DFT (PBE) predicts that 3C-AlN(110) (film thickness 13.9 Å) has a surface energy σ of 2.22 J m-2.
DFT (PBEsol) gives ordered PtGe0.5Si0.5(001) (space group P2_1, #4) (film thickness 16.3 Å) a surface energy σ of 0.91 J m-2.
DFT (PBEsol) gives ZnMg2Si2(001) (space group P2/c, #13) (film thickness 10.0 Å) a surface energy σ of 0.81 J m-2.
DFT (r2SCAN) gives TiCu2Co(110) (space group P4mm, #99) (film thickness 4.3 Å) (remark: doubtful: it includes the strain energy of another functional's geometry) a surface energy σ of 1.73 J m-2.
SevenNet-l3i5 (machine-learned potential) gives AlInO3(100) (space group C2/m, #12) (film thickness 19.2 Å) a surface energy σ of 0.38 J m-2.
PET-OMAD-S (machine-learned potential) gives SrIn3(0001) (space group P6_3/mmc, #194) (film thickness 10.0 Å) a surface energy σ of 0.55 J m-2.
DFT (PBEsol) gives zinc blende BiGa(110) (film thickness 11.2 Å) a surface energy σ of 0.43 J m-2.
MS2 predicts that BiSnCu2(11-20) (space group P-6m2, #187) (film thickness 6.4 Å) (remark: doubtful: it includes the strain energy of another functional's geometry) has a surface energy σ of 0.88 J m-2.
PET-MAD-S 1.6 (machine-learned potential) predicts that MoIrO5(010) (space group Amm2, #38) (film thickness 5.9 Å) has a surface energy σ of 0.98 J m-2.
DFT (PBE) predicts that the (100) surface of Pt3In5Ga (space group I-4m2) (6.8 Å film) has a surface energy σ of 0.77 J m-2.
DFT (PBEsol) predicts that the (100) surface of CoPd (space group Pmmn) (9.2 Å film) has a surface energy σ of 2.11 J m-2.
DFT (LDA) predicts that the (001) surface of tetragonal WSi2 (space group I4/mmm) (15.7 Å film) (remark: doubtful: it includes the strain energy of another functional's geometry) has a surface energy σ of 2.83 J m-2.
LAK predicts that wurtzite AlSb(11-20) (space group P6_3mc, #186) (film thickness 4.4 Å) (remark: doubtful: it includes the strain energy of another functional's geometry) has a surface energy σ of 0.53 J m-2.
DFT (PBEsol) gives the (001) surface plane of naquite (FeSi) (film thickness 8.8 Å) a surface energy σ of 2.53 J m-2.
PET-OMAD-S (machine-learned potential) predicts that AlRu2Ta(110) (space group P4/mmm, #123) (film thickness 8.7 Å) has a surface energy σ of 2.58 J m-2.
DFT (PBE) gives TiCs2BrICl4(100) (space group I4mm, #107) (film thickness 3.7 Å) (remark: doubtful: it includes the strain energy of another functional's geometry) a surface energy σ of 0.05 J m-2.
DFT (PBEsol) predicts that the (110) surface of rock-salt InN (space group Fm-3m) (6.6 Å film) has a surface energy σ of 1.62 J m-2.
DFT (r2SCAN) gives AlAuTe2(11-20) (space group P3m1, #156) (film thickness 6.6 Å) (remark: doubtful: it includes the strain energy of another functional's geometry) a surface energy σ of 0.06 J m-2.
BLYP predicts that full-Heusler CrCo2Si(110) (film thickness 4.0 Å) (remark: doubtful: it includes the strain energy of another functional's geometry) has a surface energy σ of 1.61 J m-2.
PBEsol+D3(BJ) predicts that the (100) surface of In2GaP3 (space group I-4m2) (4.0 Å film) (remark: doubtful: it includes the strain energy of another functional's geometry) has a surface energy σ of 0.86 J m-2.
DFT (PBEsol) gives monoclinic SnCu2S3(010) (film thickness 11.4 Å) a surface energy σ of 0.50 J m-2.
DFT (r2SCAN) gives the (11-20) surface of MoSiC2 (space group P63mc) (7.8 Å film) a surface energy σ of 1.96 J m-2.
DFT (PBE) predicts that α-Bi(11-20) (film thickness 6.9 Å) has a surface energy σ of 0.37 J m-2. As measured, Bi (phase not stated) has a mean surface energy of 0.5 J/m² (513 K).
DFT (r2SCAN) gives ordered Hf0.5Ti0.5Si2(010) (space group Amm2, #38) (film thickness 5.4 Å) (remark: doubtful: it includes the strain energy of another functional's geometry) a surface energy σ of 2.14 J m-2.
PBEsol+D3(BJ) predicts that Te2GeO6(010) (space group P2_1/c, #14) (film thickness 13.7 Å) (remark: doubtful: it includes the strain energy of another functional's geometry) has a surface energy σ of 1.01 J m-2.
SevenNet-0 (machine-learned potential) gives HfNF(100) (space group Pmn2_1, #31) (film thickness 8.3 Å) a surface energy σ of 1.61 J m-2.
PET-MAD-S 1.6 (machine-learned potential) gives Sn2Pb2Pd(100) (space group P2/c, #13) (film thickness 18.1 Å) a surface energy σ of 0.32 J m-2.
PET-OMat-S (machine-learned potential) gives CaF2-type CoSi2(111) (film thickness 9.2 Å) a surface energy σ of 1.28 J m-2.
DFT (PBEsol) predicts that NiAs-type BiNi(10-10) (space group P6_3/mmc, #194) (film thickness 14.2 Å) has a surface energy σ of 0.86 J m-2.
WC predicts that HfN(10-10) (space group P6_3/mmc, #194) (film thickness 10.8 Å) (remark: doubtful: it includes the strain energy of another functional's geometry) has a surface energy σ of 2.38 J m-2.
DFT (PBE) gives ordered Zr0.5Ti0.5O2(100) (space group C2/m, #12) (film thickness 5.2 Å) a surface energy σ of 0.84 J m-2.
SCC-DFTB (tight binding) gives the (0001) surface of 4H-Ag (space group P63/mmc) (7.2 Å film) a surface energy σ of 1.08 J m-2. When Ag (Fm-3m) is measured, the mean surface energy is 1.14 J/m².